DFT results

bixbyite In2O3 (Ia-3), Zr on In's site next to interstitial O, charge 0, spin 1/2, on the In site with 6 O at a mean 2.19 Å, about C1 symmetry, nucleus: In with 6 O at 2.13 to 2.27 Å, 3.11 Å from the atom with the most spin / r²SCAN on HSE06 geometries (remark: this charge is never the stable one) / quadrupole coupling eQVzz/h of ¹¹⁵In 161 MHz / net spin on the atom (in its Voronoi cell) -0.003 electrons